AlB2-type UB2 / PBE+D3 / local spin moment on U: 0.00 Bohr magnetons
U3Si (I4/mcm) / HSEsol / local spin moment on U: 1.20 Bohr magnetons
UO2 (Fm-3m) / vdW-DF3-opt2 / local spin moment on U: 1.68 Bohr magnetons [experiment: ordered moment 1.8 μB (fluorite, for U, 0 K)]
alpha-USi2 / AM05 / local spin moment on U: 0.00 Bohr magnetons